Simulation summary

- WC(10$\bar{1}$1) on top of MnAs(10$\bar{1}$0): r2SCAN+rVV10 ideal work of separation 2.33 J/m², shortest nearest-neighbor distance across the interface 2.19 Å, contact potential -0.617 eV
- Au(111) on top of BaMg$_2$Sb$_2$(0001): r2SCAN+rVV10 shortest nearest-neighbor distance across the interface 2.57 Å, interfacial dipole energy 1.74 eV